Computed values

[r2SCAN+rVV10] Al2Ga3Ge3Te4 (Pmn21, #31): density = 4.95 g/cm³, cohesive energy = 3.50 eV/atom, states at Fermi level = 0.195 per eV per atom
[r2SCAN] Pt5Ga (P63/mcm): density = 19.09 g/cm³, cohesive energy = 5.43 eV/atom, states at Fermi level = 0.959 per eV per atom
[PBEsol] Ir3Mg4P6Rh4 (Pm-3n, #223): density = 8.76 g/cm³, states at Fermi level = 0.29 per eV per atom
[r2SCAN] BaAc2ZnO5 (I4/mcm): density = 8.25 g/cm³, energy above competing phases = -4 meV/atom, cohesive energy = 5.76 eV/atom
[r2SCAN] RhSn2 (Cmce): density = 9.19 g/cm³, energy above competing phases = -34 meV/atom, cohesive energy = 4.39 eV/atom, states at Fermi level = 0.29 per eV per atom [observed: RhSn2 (CoGe2 type): density = 9.39 g/cm³ (low-temperature form)]
[PBE] AlBa2Ir2 (C2/c, #15): density = 8.97 g/cm³, cohesive energy = 4.73 eV/atom, states at Fermi level = 0.45 per eV per atom
[PBE] HHf2OY2 (P-4m2, #115): density = 7.54 g/cm³, cohesive energy = 5.39 eV/atom, states at Fermi level = 0.70 per eV per atom
[PBE] AuIn2 (Fm-3m): density = 9.47 g/cm³, energy above competing phases = -102 meV/atom, cohesive energy = 2.80 eV/atom, states at Fermi level = 0.34 per eV per atom [observed: density = 10.3 g/cm³]
[r2SCAN+rVV10] ordered Ga0.8Al0.2As (Cmc21, #36): density = 5.01 g/cm³, energy above competing phases = 13 meV/atom, cohesive energy = 3.58 eV/atom
[r2SCAN] ordered K0.5Li1.5O (C2/m, #12): density = 2.26 g/cm³, energy above competing phases = 51 meV/atom, cohesive energy = 3.60 eV/atom
[r2SCAN+rVV10] ClLu3O3S (R-3m, #166): density = 8.16 g/cm³, energy above competing phases = 0 meV/atom, cohesive energy = 6.83 eV/atom
[r2SCAN] SnSr2 (P42/mnm, #136): density = 3.26 g/cm³, cohesive energy = 2.83 eV/atom, states at Fermi level = 0.036 per eV per atom [observed: SnSr2 (NiSiTi type, Pnma): density = 4.29 g/cm³ (X-ray diffraction)]
[r2SCAN] ThCr2Si2-type Co2S2Tl (I4/mmm, #139): density = 6.81 g/cm³, energy above competing phases = 54 meV/atom, cohesive energy = 3.87 eV/atom, states at Fermi level = 0.39 per eV per atom
[r2SCAN] Ag3NbS4 (Pmn21, #31): density = 4.83 g/cm³, energy above competing phases = 9 meV/atom, cohesive energy = 3.91 eV/atom
[r2SCAN] ordered Sr0.25Ca0.75O (Pm-3m, #221): density = 3.83 g/cm³, energy above competing phases = 45 meV/atom, cohesive energy = 5.54 eV/atom
[r2SCAN+rVV10] B3 beryllium telluride: density = 5.06 g/cm³, cohesive energy = 3.66 eV/atom [observed: density = 5.09 g/cm³ (zincblende, calculated (X-ray) density), cohesive energy = 661 kJ/mol (heats of formation)]
[r2SCAN] CSn2Zr2 (R-3m, #166): density = 7.24 g/cm³, energy above competing phases = 61 meV/atom, cohesive energy = 5.75 eV/atom, states at Fermi level = 0.27 per eV per atom
[r2SCAN+D4] BrClGdI (P-1, #2): density = 4.36 g/cm³
[r2SCAN] Al9Nb3Ti4 (P4/mmm, #123): density = 4.57 g/cm³, energy above competing phases = 48 meV/atom, cohesive energy = 4.80 eV/atom, states at Fermi level = 0.60 per eV per atom
[r2SCAN] GdNi (Cmcm, #63): density = 8.81 g/cm³, energy above competing phases = -26 meV/atom, cohesive energy = 4.65 eV/atom, states at Fermi level = 0.69 per eV per atom [observed: density = 8705 kg/m³ (CrB type, polycrystal)]
[r2SCAN] indium hydroxide (Cc, #9): density = 4.51 g/cm³, cohesive energy = 3.91 eV/atom [observed: In(OH)3 (cubic, Im-3): density = 4.4 g/cm³ (298 K)]
[r2SCAN] Cd2O6PSb (Cmc21, #36): density = 5.76 g/cm³, cohesive energy = 4.33 eV/atom
[r2SCAN] BaO2Ra (P4/mmm, #123): density = 7.31 g/cm³, energy above competing phases = 11 meV/atom, cohesive energy = 4.93 eV/atom
[r2SCAN] Cu4Ge4Sc3 (Immm, #71): density = 6.52 g/cm³, energy above competing phases = -39 meV/atom, cohesive energy = 4.54 eV/atom, states at Fermi level = 0.20 per eV per atom